A (11-20)-oriented surface of PtAuSn2 in P-3m1 (film thickness 6.4 Å) was studied in PBE, where its mean distance to the nearest neighbour equals 2.725 Å, its distance between the film's outermost nuclei equals 4.317 Å and its shortest distance between two atoms equals 2.671 Å.
A (010)-oriented surface of Ga3As2Sb in Imm2 (film thickness 12.4 Å) was studied in PBEsol, where its mean distance to the nearest neighbour equals 2.483 Å, its distance between the film's outermost nuclei equals 10.81 Å and its shortest distance between two atoms equals 2.455 Å.
The (100) surface of LaSi2NbO8 in I-4m2 (6.9 Å film) was studied in PBE, where its mean distance to the nearest neighbour equals 1.739 Å, its distance between the film's outermost nuclei equals 6.007 Å and its shortest distance between two atoms equals 1.589 Å.
A sheet of BN in P-6m2 (4 layers) was studied in rev-vdW-DF2, where its mean distance to the nearest neighbour equals 1.450 Å, its height between the outermost atoms equals 9.846 Å and its mean spacing of the layers equals 3.282 Å.
The (10-10) surface of Sc2In in P63/mmc (13.0 Å film) was studied in PBEsol, where its mean distance to the nearest neighbour equals 2.929 Å, its distance between the film's outermost nuclei equals 11.51 Å and its shortest distance between two atoms equals 2.817 Å.
A (11-20)-oriented surface of AlB3P2As2 in R3m (film thickness 5.1 Å) was studied in LDA, where its mean distance to the nearest neighbour equals 1.991 Å, its distance between the film's outermost nuclei equals 4.283 Å and its shortest distance between two atoms equals 1.883 Å.
Within PBE, a (0001)-oriented surface of D019 WCo3 in P6_3/mmc (film thickness 4.1 Å) is found to have a mean distance to the nearest neighbour of 2.390 Å, a distance between the film's outermost nuclei of 2.034 Å and a shortest distance between two atoms of 2.390 Å.
Within PBE, a (11-20)-oriented surface of FeNi in R-3m (film thickness 7.6 Å) is found to have a mean distance to the nearest neighbour of 2.425 Å, a distance between the film's outermost nuclei of 6.208 Å and a shortest distance between two atoms of 2.407 Å.
A (11-20)-oriented surface of CoAg in P-6m2 (film thickness 8.0 Å) was studied in PBEsol, where its mean distance to the nearest neighbour equals 2.432 Å, its distance between the film's outermost nuclei equals 7.074 Å and its shortest distance between two atoms equals 2.213 Å.
A (101)-oriented surface of La2Pd2Cd in P4/mbm (film thickness 5.3 Å) was studied in PBEsol, where its mean distance to the nearest neighbour equals 2.761 Å, its distance between the film's outermost nuclei equals 4.054 Å and its shortest distance between two atoms equals 2.716 Å.
A (111)-oriented surface of Cu2O in Pn-3m (film thickness 7.3 Å) was studied in PBEsol, where its mean distance to the nearest neighbour equals 1.826 Å, its distance between the film's outermost nuclei equals 6.134 Å and its shortest distance between two atoms equals 1.809 Å.
Within PBEsol, a (100)-oriented surface of InAl2P2As in Imm2 (film thickness 4.0 Å) is found to have a mean distance to the nearest neighbour of 2.358 Å, a distance between the film's outermost nuclei of 2.637 Å and a shortest distance between two atoms of 2.298 Å.
Within PBEsol, the (11-20) surface of MgCdSe2 in P3m1 (6.4 Å film) is found to have a mean distance to the nearest neighbour of 2.548 Å, a distance between the film's outermost nuclei of 4.678 Å and a shortest distance between two atoms of 2.491 Å.
Within PBEsol, a (100)-oriented surface of ordered Ta0.5Nb0.5N in Imm2 (film thickness 7.3 Å) is found to have a mean distance to the nearest neighbour of 2.130 Å, a distance between the film's outermost nuclei of 5.718 Å and a shortest distance between two atoms of 2.038 Å.
Within PBE+D3(BJ), a freestanding sheet of TaNbS2Se2 in C2/m (1 monolayer) is found to have a mean distance to the nearest neighbour of 2.511 Å, a height between the outermost atoms of 3.441 Å, a lattice constant a of 3.387 Å and a lattice constant b of 5.870 Å.
Within PBE, a (110)-oriented surface of IrCo3 in Cmc2_1 (film thickness 13.1 Å) is found to have a mean distance to the nearest neighbour of 2.486 Å, a distance between the film's outermost nuclei of 11.87 Å and a shortest distance between two atoms of 2.409 Å.
Within LDA, a (010)-oriented surface of ScCu2InO4 in C2/m (film thickness 6.4 Å) is found to have a mean distance to the nearest neighbour of 1.856 Å, a distance between the film's outermost nuclei of 4.825 Å and a shortest distance between two atoms of 1.791 Å.
A (110)-oriented surface of CaV2O6 in C2/m (film thickness 3.4 Å) was studied in PBEsol, where its mean distance to the nearest neighbour equals 1.752 Å, its distance between the film's outermost nuclei equals 2.221 Å and its shortest distance between two atoms equals 1.658 Å.
A (010)-oriented surface of Na2Te in Pnma (film thickness 4.8 Å) was studied in PBE, where its mean distance to the nearest neighbour equals 3.008 Å, its distance between the film's outermost nuclei equals 2.847 Å and its shortest distance between two atoms equals 3.004 Å.
The (001) surface of rock-salt LiBr in Fm-3m (8.1 Å film) was studied in PBEsol, where its mean distance to the nearest neighbour equals 2.642 Å, its distance between the film's outermost nuclei equals 5.515 Å and its shortest distance between two atoms equals 2.575 Å.
A (001)-oriented surface of ε-FeSi-type NiSi (film thickness 8.9 Å) was studied in r²SCAN, where its mean distance to the nearest neighbour equals 2.307 Å, its distance between the film's outermost nuclei equals 7.628 Å and its shortest distance between two atoms equals 2.254 Å.
Within PBEsol, the (010) surface of MnP-type PdGe in Pnma (3.6 Å film) is found to have a mean distance to the nearest neighbour of 2.503 Å, a distance between the film's outermost nuclei of 2.704 Å and a shortest distance between two atoms of 2.503 Å.
Within PBEsol, a (001)-oriented surface of pyrite-type IrS2 (film thickness 8.5 Å) is found to have a mean distance to the nearest neighbour of 2.285 Å, a distance between the film's outermost nuclei of 7.038 Å and a shortest distance between two atoms of 2.234 Å.
Within r²SCAN, a (110)-oriented surface of ScGaAl2P4 in P4/mmm (film thickness 12.9 Å) is found to have a mean distance to the nearest neighbour of 2.494 Å, a distance between the film's outermost nuclei of 10.71 Å and a shortest distance between two atoms of 2.425 Å.
A (100)-oriented surface of matlockite (PbFCl) (film thickness 8.1 Å) was studied in PBEsol, where its mean distance to the nearest neighbour equals 2.509 Å, its distance between the film's outermost nuclei equals 6.234 Å and its shortest distance between two atoms equals 2.272 Å.
Within PBEsol, a (110)-oriented surface of RuIr in P4/mmm (film thickness 11.4 Å) is found to have a mean distance to the nearest neighbour of 2.610 Å, a distance between the film's outermost nuclei of 9.350 Å and a shortest distance between two atoms of 2.582 Å.
Within r²SCAN, the (10-10) surface of Pd6GeSi2 in P-62m (17.0 Å film) is found to have a mean distance to the nearest neighbour of 2.431 Å, a distance between the film's outermost nuclei of 15.42 Å and a shortest distance between two atoms of 2.340 Å.
Within PBEsol, the (11-20) surface of MgCd2PAs in P3m1 (4.2 Å film) is found to have a mean distance to the nearest neighbour of 2.597 Å, a distance between the film's outermost nuclei of 2.908 Å and a shortest distance between two atoms of 2.550 Å.
The (001) surface of Zr2TiN3 in Immm (18.9 Å film) was studied in PBEsol, where its mean distance to the nearest neighbour equals 2.163 Å, its distance between the film's outermost nuclei equals 17.08 Å and its shortest distance between two atoms equals 2.046 Å.
A (100)-oriented surface of Te2Se in C2 (film thickness 18.0 Å) was studied in PBEsol, where its mean distance to the nearest neighbour equals 2.664 Å, its distance between the film's outermost nuclei equals 16.43 Å and its shortest distance between two atoms equals 2.585 Å.
A freestanding sheet of Zr4S4TeSe3 was studied in r²SCAN, where its mean distance to the nearest neighbour equals 2.625 Å, its height between the outermost atoms equals 3.504 Å, its lattice constant a equals 7.548 Å, its lattice constant b equals 13.06 Å, its mean distance from Se to its 3 nearest neighbours equals 2.690 Å and its mean distance from Te to its 3 nearest neighbours equals 2.917 Å.
Within PBEsol, a (110)-oriented surface of rock salt TaC (film thickness 15.7 Å) is found to have a mean distance to the nearest neighbour of 2.179 Å, a distance between the film's outermost nuclei of 14.17 Å and a shortest distance between two atoms of 2.087 Å.